With WC, we obtain for Rb2ClBr [P4/mmm] (on the lattice of Cs2ClBr) a theoretical E$_g$ (direct) of 3.709 eV.
With PBE0@PBE, we obtain for SnZrMg$_2$O$_6$ [I4/m] a theoretical E$_g$ (direct) of 4.522 eV.
With GLLB-SC, we obtain for MgLi$_2$Si$_2$O$_6$ [R-3] a theoretical E$_g$ (direct) of 7.060 eV.
With HSE03, we obtain for a sheet of WMoSe4 a theoretical E$_g$ (direct) of 1.758 eV.
Calculations on Ge2As2STe4 [R3m] (+2% biaxial strain in the (0001) plane) with LDA yield a theoretical E$_g$ (direct) of 0.380 eV.
With HSE06@PBE, we obtain for Cd$_2$HgS$_3$ [P6$_3$mc] (at the lattice parameters of HgMg$_2$S$_3$) a theoretical E$_g$ (direct) of 1.420 eV.
With HSE06, we obtain for ZrHfSrBaO$_6$ [P4$_2$/m] (at the lattice parameters of BaSrZrTiO$_6$) a theoretical E$_g$ (direct) of 5.515 eV.
With HSEsol, we obtain for YTlO3 [R32] (on the lattice of YInO3) a theoretical E$_g$ (direct) of 2.705 eV.
With PBE, we obtain for Ruddlesden-Popper TiSr$_2$O$_4$ a theoretical E$_g$ (direct) of 2.141 eV.
Calculations on LiInSeTe [I212121] (-0.75% biaxial strain in the (001) plane) with HSE06@PBE yield a theoretical E$_g$ (direct) of 2.064 eV.
With HSE06@PBE, we obtain for SnSi$_7$C$_8$ [P3m1] (-1.5% uniaxial deformation along [11-20]) a theoretical E$_g$ (direct) of 3.113 eV.
Calculations on Li3OCl [Pm-3m] (+2.25% biaxial strain in the (111) plane) with HSE06 yield a theoretical E$_g$ (direct) of 6.365 eV.